[rev-vdW-DF2//r²SCAN+rVV10] hydroxylated α-quartz SiO2(0001) with 9.7 geminal silanols per nm², etch step (*O)Si(OH)3 + HCOOH(g) → *OH + Si(OCHO)(OH)3(g) (HCOOH breaking the last Si-O back bond; once the site has reacted with 1 H2O), 1.44 nm² cell (remark: r2SCAN+rVV10 missed its lab check on barriers): activation barrier (from the adsorbed state) = 2.27 eV, transition-state energy (relative to the separated reactants) = 1.53 eV, reverse barrier (from the adsorbed products) = 1.75 eV